DFT (PBEsol) run on indium niobate in Cmmm finished: electron band mass = 0.62 mₑ
GFN1-xTB (tight binding) run on zinc-blende indium arsenide, under biaxial strain of -1% in the (001) plane finished: E_strain = 0.749 meV atom⁻¹, mean in-plane stress (negative in compression) = -0.457 GPa